Computed values

formula, system, theory, remark, ²⁵Mg isotropic hyperfine coupling constant [MHz], axial component b of the ²⁵Mg hyperfine tensor (A∥ = A_iso + 2b) [MHz]
monoclinic gallium oxide, "Mg substituting for Ga complexed with Be substituting for Ga, charge -1, spin 1/2, on the Ga site with 4 O at a mean 1.84 Å and the Ga site with 6 O at a mean 2.00 Å, about C1 symmetry, nucleus: Mg with 6 O at 2.00 to 2.17 Å, part of the defect, 2.17 Å from the atom with the most spin", PBEsol on HSE06 geometries, the isotropic part lacks core polarization, 1.60, -0.16